Calculations on the reaction (MeCp)* + O* → cyclo[C(CH2)CHCHCHCH]* + OH* on Ir(111) with rev-vdW-DF2 (remark: the barrier may be too low, as DFT didn't follow the whole path) yield a length of the breaking C-H bond in the transition state of 1.46 angstrom, a d(H–O) at the transition state for the incipient bond of 1.13 angstrom, a ν‡ (magnitude of the imaginary frequency, fixed slab) of 728 cm-1, a q_ads(TS), net Bader charge of -0.68 e and a ZPE(TS) − ZPE(reactant state) of -0.15 eV.